pseudomorphic Ir on Au(100)
functional: r²SCAN+rVV10
remark: this method missed its lab check on wetting
formation energy per atom of monolayer 1 relative to the unstrained bulk metal (negative = wetting): 2.02 eV
per-atom energy of added monolayer 2 with the unstrained bulk metal as zero: -0.32 eV
per-atom energy of added monolayer 3 with the unstrained bulk metal as zero: 0.32 eV
energy per unit area to cover the bare substrate with one monolayer taken from the bulk metal: 3.85 J/m²
−E_ads per atom for the first monolayer, relative to free atoms (positive = bound): 5.56 eV
E_buried − E_overlayer per film atom, for the first monolayer under the top substrate layer: -0.73 eV

epitaxial Rh film lattice-matched in plane to the bare MgO(100) substrate
functional: DFT (PBEsol)
remark: the same calculation in r2SCAN+rVV10 missed its lab check on wetting
formation energy per atom of monolayer 1 relative to the unstrained bulk metal (negative = wetting): 2.60 eV
per-atom energy of added monolayer 2 with the unstrained bulk metal as zero: -0.08 eV
per-atom energy of added monolayer 3 with the unstrained bulk metal as zero: 0.26 eV
energy per unit area to cover the bare substrate with one monolayer taken from the bulk metal: 4.74 J/m²
−E_ads per atom for the first monolayer, relative to free atoms (positive = bound): 4.07 eV

coherently strained Pt on Zr(0001)
functional: r²SCAN+rVV10
remark: this method missed its lab check on wetting; the slab's magnetism may be an artefact
formation energy per atom of monolayer 1 relative to the unstrained bulk metal (negative = wetting): -1.12 eV
per-atom energy of added monolayer 2 with the unstrained bulk metal as zero: 1.06 eV
per-atom energy of added monolayer 3 with the unstrained bulk metal as zero: 0.47 eV
energy per unit area to cover the bare substrate with one monolayer taken from the bulk metal: -1.97 J/m²
−E_ads per atom for the first monolayer, relative to free atoms (positive = bound): 7.22 eV
E_buried − E_overlayer per film atom, for the first monolayer under the top substrate layer: -0.07 eV

coherently strained Os on Rh(100)
functional: DFT (PBEsol)
remark: the same calculation in r2SCAN+rVV10 missed its lab check on wetting
formation energy per atom of monolayer 1 relative to the unstrained bulk metal (negative = wetting): 0.76 eV
per-atom energy of added monolayer 2 with the unstrained bulk metal as zero: 0.04 eV
per-atom energy of added monolayer 3 with the unstrained bulk metal as zero: 0.19 eV
energy per unit area to cover the bare substrate with one monolayer taken from the bulk metal: 1.71 J/m²
−E_ads per atom for the first monolayer, relative to free atoms (positive = bound): 8.70 eV
E_buried − E_overlayer per film atom, for the first monolayer under the top substrate layer: -0.81 eV

coherently strained Au on Mo(100)
functional: RPBE
remark: the same calculation in r2SCAN+rVV10 missed its lab check on wetting
formation energy per atom of monolayer 1 relative to the unstrained bulk metal (negative = wetting): -0.85 eV
per-atom energy of added monolayer 2 with the unstrained bulk metal as zero: -0.02 eV
per-atom energy of added monolayer 3 with the unstrained bulk metal as zero: 0.04 eV
energy per unit area to cover the bare substrate with one monolayer taken from the bulk metal: -1.35 J/m²
−E_ads per atom for the first monolayer, relative to free atoms (positive = bound): 3.31 eV
E_buried − E_overlayer per film atom, for the first monolayer under the top substrate layer: 2.33 eV

pseudomorphic Al on Pt(110)
functional: rev-vdW-DF2
remark: the same calculation in r2SCAN+rVV10 missed its lab check on wetting; includes a change of the substrate itself
formation energy per atom of monolayer 1 relative to the unstrained bulk metal (negative = wetting): -2.44 eV
per-atom energy of added monolayer 2 with the unstrained bulk metal as zero: 0.04 eV
energy per unit area to cover the bare substrate with one monolayer taken from the bulk metal: -3.53 J/m²
−E_ads per atom for the first monolayer, relative to free atoms (positive = bound): 5.79 eV
E_buried − E_overlayer per film atom, for the first monolayer under the top substrate layer: 0.08 eV

rhodium film strained to the in-plane lattice constant of monolayer WS2
functional: r²SCAN+rVV10
remark: this method missed its lab check on wetting
formation energy per atom of monolayer 1 relative to the unstrained bulk metal (negative = wetting): 2.04 eV
per-atom energy of added monolayer 2 with the unstrained bulk metal as zero: 0.69 eV
per-atom energy of added monolayer 3 with the unstrained bulk metal as zero: 0.62 eV
energy per unit area to cover the bare substrate with one monolayer taken from the bulk metal: 3.75 J/m²
−E_ads per atom for the first monolayer, relative to free atoms (positive = bound): 3.75 eV

pseudomorphic W on Rh(110)
functional: DFT (PBEsol)
remark: the same calculation in r2SCAN+rVV10 missed its lab check on wetting
formation energy per atom of monolayer 1 relative to the unstrained bulk metal (negative = wetting): 0.32 eV
per-atom energy of added monolayer 2 with the unstrained bulk metal as zero: 0.40 eV
per-atom energy of added monolayer 3 with the unstrained bulk metal as zero: 0.40 eV
energy per unit area to cover the bare substrate with one monolayer taken from the bulk metal: 0.51 J/m²
−E_ads per atom for the first monolayer, relative to free atoms (positive = bound): 8.82 eV
E_buried − E_overlayer per film atom, for the first monolayer under the top substrate layer: -0.97 eV